Au (Fm-3m) / a learned potential, harmonic, on a structure that the potential relaxed and DFT didn't / lowest cell-doubling zone-boundary phonon frequency (MLIP, imaginary modes shown as negative) 64 1/cm / largest imaginary phonon frequency from a machine-learning potential (given as negative, 0 if none) 0 1/cm / maximum phonon frequency (machine-learning potential) 159 1/cm / mean phonon frequency ⟨ω⟩ (MLIP) 96 1/cm / upper edge divided by lower edge of the lowest-frequency gap in the phonon spectrum computed with a machine-learning force field (1 without a gap) 1 / zero-point energy from a machine-learned potential 17.8 meV atom⁻¹